DFT results

formula & case & functional & remark & O 1s XPS binding energy shift (initial-state approximation) referenced to the mean of all O sites in the defect-free film [eV] & O 1s binding energy shift without final-state effects, relative to the same atom in the absence of the defect [eV] \\
\hline
amorphous Ga-Zn oxide (Ga:Zn = 5:1) & O atom (bonded to 3 Ga; 3.68 Å from the defect) at interstitial H (charge -1; as a hydroxyl; nearest metals Ga at 2.3 Å, Ga at 2.4 Å, Ga at 2.6 Å, Ga at 2.7 Å and Zn at 3.1 Å) & r2SCAN meta-GGA & not checked against measurements; a learned potential made the glass; metals trap two of the electrons; without the cell's charged background, about 0.2 eV higher per unit of positive charge; with the core hole its sign may differ & 0.75 & 0.12 \\
amorphous indium gallium oxide with an atomic In:Ga ratio of 2:1 & O atom (bonded to 2 In and 2 Ga; 3.07 Å from the defect) at interstitial H (charge +1; as a hydroxyl; nearest metals Ga at 2.5 Å, In at 2.7 Å, In at 2.8 Å, Ga at 3.1 Å and In at 3.1 Å) & r2SCAN meta-GGA & not checked against measurements; a learned potential made the glass; includes a lasting rearrangement of the glass; without the cell's charged background, about 0.2 eV higher per unit of positive charge; with the core hole its sign may differ & -0.26 & -0.13 \\